DFT results

Q: What does r²SCAN+D3(BJ) give for beta-krypton difluoride (at 4 GPa)?
A: The electron effective mass is 0.87 electron masses.

Task: estimate the HSE06 result for Hf2SnGeO8 in Cmmm, #65.
Answer: electron effective mass 0.36 electron masses

Q: What does HSE06 give for Cd3BeSe4 in R3m?
A: The electron effective mass is 0.14 electron masses.

Q: What does MGGAC give for niobium pentoxide in Pnma, #62?
A: The electron effective mass is 1.07 electron masses.
When Nb2O5 (phase not stated) is measured, the electron mass is 3 m_e (density-of-states).

Task: estimate the HSE06 result for Pb2MoWO8 in I-4.
Answer: electron effective mass 1.04 electron masses

Q: What does PBEsol give for Sn2MgO3 in Pmn21, #31 (+1% biaxial strain in the (001) plane)?
A: The electron effective mass is 0.39 electron masses.

Task: estimate the r²SCAN+rVV10 result for Yb2O2S in P-3m1 (at 6 GPa).
Answer: electron effective mass 0.64 electron masses

Task: estimate the r2SCAN result for Na2ScH5 in P4/mmm, #123.
Answer: electron effective mass 0.92 electron masses

Task: estimate the LDA result for CF5NS2 in P-1, #2 (+2% biaxial strain in the (100) plane) (remark: doubtful: the cell may not be fully relaxed).
Answer: electron effective mass 5.71 electron masses

Task: estimate the PBEsol+D3 result for CdZnGeSe4 in I-4 (-4.5% biaxial strain in the (001) plane, other dimensions held).
Answer: electron effective mass 0.12 electron masses

Q: What does PBEsol give for Au2HgSiSSe3 in Cm, #8 (remark: doubtful)?
A: The electron effective mass is 0.36 electron masses.

Q: What does LDA give for CS14 in R-3m, #166 (at 1 GPa)?
A: The electron effective mass is 0.55 electron masses.